Computed values

* Ag5MgZn4 [P4/mmm], (103) face: r²SCAN surface energy 1.06 J/m2
* Gd4Te7 [P-42m]: r²SCAN volume 31.0 Å³/atom
* Sc3Rh4 [R-3]: r²SCAN+rVV10 shear modulus 45 GPa, Young's modulus 123 GPa
* BaO5PdY2 [P4/mbm]: r²SCAN shear modulus 69 GPa, Young's modulus 180 GPa
* STlZr3 [Cmcm]: r²SCAN density 7.97 g/cm³, energy above competing phases 9 meV/atom, cohesive energy 5.27 eV/atom, states at Fermi level 0.66 per eV per atom
* chalcopyrite As2MgSi [I-42d]: Boltzmann equation in r²SCAN share of the lattice thermal conductivity that is tunnelling between modes at 300 K by the Boltzmann equation in r2SCAN 0.61 %, ratio of the best direction's lattice thermal conductivity to the worst's at 300 K by the Boltzmann equation in r2SCAN 1.02, lattice thermal conductivity in its worst direction at 300 K by the Boltzmann equation in r2SCAN 20.92 W/(m K), mean width of the phonons, as a share of their frequency, in r2SCAN at 300 K 0.5 %, mean lattice thermal conductivity in r2SCAN at 300 K 21.06 W/(m K)
* La2Li2Si3 [Cmcm]: LDA reflectance at 58.4 nm by TDDFT 2.5 %, reflectance at 30.4 nm by TDDFT 0.45 %, depth of absorption at 58.4 nm by TDDFT 17.9 nm, depth of absorption at 30.4 nm by TDDFT 77.2 nm
* γ-S3O9 [Pna21]: r²SCAN, static, by perturbation theory largest static d for like polarisations 0.47 pm/V, powder-averaged static d 0.279 pm/V